- (110) Hf5NiRu4 surface (space group P4/mmm, #123), 9.0 Å film: r2SCAN+rVV10 work function 4.4 eV
- titanium aluminide (TiAl) (space group I4_1/amd, #141), (001) face, 6.6 Å film: r2SCAN work function 4.2 eV
- (001) Al2NiSc surface (space group Cmcm, #63), 13.3 Å film: GAM work function 3.9 eV
- (001) CuGeZr surface (space group P4/nmm, #129), 13.3 Å film: BEEF-vdW work function 3.5 eV
- Hf2MnRh (space group Fm-3m), (110) surface, 4.5 Å film: HSE06 (remark: doubtful) work function 4.1 eV
- (110) Al2IrRh surface (space group Fm-3m, #225), 8.4 Å film: HSE06 work function 5.0 eV
- (100) AlBaSi2Zn surface (space group I-4m2, #119), 4.4 Å film: LDA work function 3.5 eV
- Ca2RhZn3 (space group P63/mmc), (10-10) surface, 9.2 Å film: PBEsol work function 2.7 eV
- (010) MoTa3W surface (space group C2/m, #12), 9.1 Å film: vdW-DF2 work function 4.9 eV
- (100) InSc2Zr surface (space group I4/mmm, #139), 10.9 Å film: BEEF-vdW work function 3.6 eV
- Ti3Fe2Pd, (110) film, about 8 Å thick (on the ordered crystal's own axes), with Co for the outermost Fe: r2SCAN work function 4.2 eV
- (100) AuRuTa surface (space group I4mm, #107), 13.2 Å film: PBEsol work function 4.2 eV
- YRhPO (space group P4/nmm), (100) surface, 7.8 Å film: r2SCAN work function 4.0 eV
- (10-11) Fe2Sb3 surface (space group R-3c, #167), 10.4 Å film: HSE06 (remark: doubtful) work function 4.5 eV
- ZrTiAs2Te2 (space group Imm2), (100) surface, 5.4 Å film: LDA work function 4.2 eV
- MoIrAl, (001) film, about 11 Å thick ({10-10} on the underlying hexagonal axes), with Ru for the outermost Al: r2SCAN (remark: doubtful) work function 4.9 eV
- AsPdY, (100) surface slab, about 14 Å thick (on the ordered crystal's own axes), with Lu for the outermost Y: HSE06 work function 2.5 eV
- (10-10) AlSb2Sr6 surface (space group P-62m, #189), 22.4 Å film: r2SCAN work function 2.6 eV
- Al2CaPt, (11-20) surface slab, about 9 Å thick (on the ordered crystal's own axes), with Ga for the outermost Al: r2SCAN work function 3.8 eV
- (0001) Ni2Sn3 surface (space group P6_3/mmc, #194), 6.2 Å film: TASK (remark: doubtful) work function 3.6 eV
- Au2Ni3Sn2 (space group R-3m), (10-11) surface, 11.0 Å film: r2SCAN work function 4.6 eV
- (001) AuLaZn2 surface (space group Cmcm, #63), 6.8 Å film: r2SCAN work function 3.9 eV
- (110) AgAl3Ni2 surface (space group P4/mmm, #123), 8.1 Å film: HSE06 work function 4.7 eV
- PtGeSb (space group P21/c), (010) surface, 6.4 Å film: PBEsol work function 4.5 eV
- Al2IrTi, (100) surface slab, about 8 Å thick: LDA work function 4.5 eV
- (001) Rh3W surface (space group Pmmn, #59), 14.2 Å film: vdW-DF-cx work function 5.1 eV
- Nb2Ta5, (101) surface slab, about 10 Å thick ({710} on the underlying cubic axes), with Ti for the outermost Ta: r2SCAN work function 3.5 eV
- NaRhSe2 (space group R-3m), (11-20) surface, 9.4 Å film: TM work function 4.3 eV
- (010) GaIn4Te5 surface (space group Immm, #71), 12.3 Å film: r2SCAN work function 4.5 eV
- LiInSe2 (space group R-3m), (10-10) surface, 11.2 Å film: r2SCAN+rVV10 work function 5.5 eV
- PbO2 (space group Pnma), (100) surface, 16.3 Å film: PBEsol work function 7.0 eV
- Pt2Al3, (11-20) film, about 8 Å thick, with Ge for the outermost Al: HSE06 work function 4.8 eV